Simulation summary

| compound | symmetry | case | method | result |
|---|---|---|---|---|
| μ-Nb6Fe7 | R-3m | -1% biaxial strain in the (0001) plane | SevenNet-l3i5 (machine-learned potential) | energy relative to the unstrained structure 2.439 meV/atom; average in-plane stress (tensile positive) -2.804 GPa |
| GaAlWO6 | P-421m | -1% biaxial strain in the (001) plane | SevenNet-0+D3(BJ) (machine-learned potential) | energy relative to the unstrained structure 2.201 meV/atom; average in-plane stress (tensile positive) -3.482 GPa |
| ordered Cd0.5Hg0.5S | P3m1 | -1% uniaxial strain along [11-20] | DFT-PBEsol | energy relative to the unstrained structure 0.422 meV/atom; uniaxial stress (+ tensile, − compressive) -0.481 GPa |
| SnGeTi2O8 | Pmmm | -0.8% uniaxial strain along [001] | MACE-MPA-0 (machine-learned potential) | energy relative to the unstrained structure 0.783 meV/atom; uniaxial stress (+ tensile, − compressive) -2.886 GPa |
| Fe2CoPd | P4/mmm | -1.5% biaxial strain in the (001) plane | CHGNet 0.3.0 (machine-learned potential) | energy relative to the unstrained structure 0.927 meV/atom; average in-plane stress (tensile positive) -0.830 GPa |
| ordered Hg0.25Zn0.75S | P3m1 | +0.75% biaxial strain in the (0001) plane | PET-OMat-S (machine-learned potential) | energy relative to the unstrained structure 0.840 meV/atom; average in-plane stress (tensile positive) 0.820 GPa |
| ordered ZrBr2.5Cl1.5 | P1 | -1.2% biaxial strain in the (010) plane | PET-OMat-S+D3(BJ) (machine-learned potential) | energy relative to the unstrained structure 0.961 meV/atom; average in-plane stress (tensile positive) -0.432 GPa |
| Zr2Ti3N5 | R-3m | -1% uniaxial strain along [1-100] | PET-OMat-S (machine-learned potential) | energy relative to the unstrained structure 1.074 meV/atom; uniaxial stress (+ tensile, − compressive) -3.209 GPa |
| ordered Ge0.25Si0.75 | P-4m2 | -1.5% biaxial strain in the (001) plane | Tersoff (force field) | energy relative to the unstrained structure 4.328 meV/atom; average in-plane stress (tensile positive) -2.258 GPa |
| ScInGa2O6 | P-3m1 | +4.5% shear strain between [0001] and [1-100] | SevenNet-0 (machine-learned potential) | energy relative to the unstrained structure 6.419 meV/atom; shear stress 3.929 GPa |
| ordered Ge0.75Si0.25 | P3m1 | -2.25% biaxial strain in the (0001) plane | DFT-r2SCAN | energy relative to the unstrained structure 15.10 meV/atom; average in-plane stress (tensile positive) -5.016 GPa |
| SrBiO2I | Cmcm | +1% biaxial strain in the (010) plane, other dimensions held | DFT-PBE | energy relative to the unstrained structure 1.777 meV/atom; average in-plane stress (tensile positive) 1.156 GPa |
| ordered GaSe0.5S0.5 | - | ultrathin sheet, +1% uniaxial strain along a shortest lattice vector | PET-OMat-S (machine-learned potential) | energy relative to the unstrained structure 0.561 meV/atom; uniaxial membrane stress (negative in compression) 0.622 N/m |
| Y2Mn2O7 | Fd-3m | +0.75% biaxial strain in the (001) plane | SevenNet-l3i5 (machine-learned potential) | energy relative to the unstrained structure 1.308 meV/atom; average in-plane stress (tensile positive) 2.398 GPa |
| SrAuAs | P63/mmc | +3% biaxial strain in the (10-10) plane | RPBE | energy relative to the unstrained structure 12.56 meV/atom; average in-plane stress (tensile positive) 2.451 GPa |
| ScZnInO4 | R3m | +3% biaxial strain in the (0001) plane, other dimensions held | SevenNet-l3i5 (machine-learned potential) | energy relative to the unstrained structure 24.19 meV/atom; average in-plane stress (tensile positive) 9.217 GPa |